| Compound | Symmetry | Case | Method | Remark | Ionization potential (IP) [eV] |
|---|---|---|---|---|---|
| SrNiF4(0 1 0) | #36 | slab thickness = 14.3 Å | r2SCAN | not the ground state | 6.20 |
| ordered Cd0.6Zn0.4S(1 0 0) | #44 | slab thickness = 7.9 Å | HSE12s | - | 6.75 |
| LaHCl2 | #160 | nanosheet, 3-layer slab | r2SCAN+D3(BJ) | doubtful | 7.91 |
| ordered Mg0.4Zn0.6Se(1 0 0) | #119 | slab thickness = 6.1 Å | HISS | - | 6.55 |
| ordered Ge0.75Si0.25(1 0 0) | #11 | 13.7-Å-thick slab passivated with hydrogen | r2SCAN | - | 4.47 |
| ordered SnS1.2Se0.8 | #12 | nanosheet, 1 monolayer | HISS | - | 7.06 |
| In2ZrF6(0 1 0) | #12 | slab thickness = 3.9 Å | PBEsol | - | 6.95 |
| Mg4NiO5 | C2/m | (100) surface, 8.6 Å film | HSE06 | - | 4.05 |